First-principles data

Q: What does r2SCAN+rVV10 give for the reaction MoCl5 → MoCl4* + Cl* at a full inhibitor layer of isopropanol (bound by iPrOH → C3H7O* + ½ H2; 3.9 per nm²), less one molecule per cell, on Mo (110), bare (lateral cell area: 1.54 nm²) (remark: not checked against measurements; other bonds change too; the inhibitors move aside, over an unknown barrier)?
A: The ΔE_rxn (separated reactants → adsorbed products) is -6.75 eV.

Task: estimate the r2SCAN+rVV10 result for the reaction Pt(MeCp)Me3 → Pt(MeCp)Me2* + Me* (dissociative adsorption) on bare Ru(0001) facet (1.01 nm² slab cell) (remark: not checked against measurements; the path was followed in a higher electronic state).
Answer: reaction energy ΔE, separated reactants → product -1.20 eV

Q: What does r2SCAN+rVV10 give for the reaction O-H* + Hf(NMe2)4 → O-Hf(NMe2)3* + HNMe2 (Hf(NMe2)4 = tetrakis(dimethylamido)hafnium) at a full inhibitor layer of butyl(dimethylamino)dimethylsilane (bound by SiMe2(nBu)(NMe2) + H* → SiC6H15* + C2H7N; 2.1 per nm²) on amorphous SiO2 with 4.1 OH per nm² (1.45 nm² cell) (remark: not checked against measurements; one patch of a glass that a learned potential made; the slab has a lower form)?
A: The ΔE_rxn (separated reactants → adsorbed products) is -1.10 eV and the reaction energy between isolated reactants and isolated products is -0.56 eV.